Calculated properties

V4GaSnC2 in P-6m2, no. 187
functional: r²SCAN
zz component of the Ga electric-field-gradient tensor in its principal axis system: -13.2 ×10²¹ V/m²
EFG asymmetry (Ga): 0.00
Ga NQCC (absolute value): 54.5 MHz
highest Ga NQR frequency: 27.2 MHz
zz component of the Sn electric-field-gradient tensor in its principal axis system: -26.1 ×10²¹ V/m²
EFG asymmetry (Sn): 0.00

MnSnF4 in P-1, no. 2
functional: r2SCAN+U
zz component of the Sn electric-field-gradient tensor in its principal axis system: -19.1 ×10²¹ V/m²
EFG asymmetry (Sn): 0.33